Task: estimate the DFT (LDA) result for a (001) slab of Al3 V2 [P4132] (10.0 Å thick film).
Answer: WF 4.09 eV

Task: estimate the DFT-PBEsol result for a (110) slab of Mg2 Sc1 Zn1 [P4mm] (4.4 Å thick film).
Answer: WF 3.46 eV